Simulation summary

According to PET-OMAD-S (machine-learned potential), WTeMo₂O₁₂ (space group #8) (remark: doubtful: the cell and its end members may not have kept one structure) has an energy of mixing from WMoO6 and TeMoO6 in the Cmm2 structure of -3.608 meV/atom.